At the DFT-HSE06 level, a substitutional scandium impurity (ScSi) in Si (lowest formation energy configuration for each q) (remark: a charge isn't stable at this strain) shows a change in formation energy at +2% biaxial strain in the (001) plane in the most favourable orientation (charge +1, Fermi level at the valence band top) of 14 meV.
According to DFT-HSE06, titanium substituting for gallium (TiGa) in GaAs (lowest formation energy configuration for each q) (remark: a charge isn't stable at this strain) has a change in formation energy at +2% biaxial strain in the (001) plane in the most favourable orientation (charge -1, Fermi level at the valence band top) of -235 meV.
At the DFT-HSE06 level, the chlorine–hydrogen complex (Cl(O)–Hᵢ) in cuprite Cu₂O (lowest formation energy configuration for each q) (remark: the supercell may bias an open shell's anisotropy; it may have changed its form; not checked against measurements) shows a change in formation energy at +2% biaxial strain in the (001) plane in the most favourable orientation (charge -1, Fermi level at the valence band top) of -146 meV.
According to DFT-HSE06, lithium substituting for magnesium (LiMg) in MgO (lowest formation energy configuration for each q) (remark: the supercell may bias an open shell's anisotropy; it may have changed its form; not checked against measurements) has a change in formation energy at +2% biaxial strain in the (001) plane in the most favourable orientation (charge +1, Fermi level at the valence band top) of -62 meV.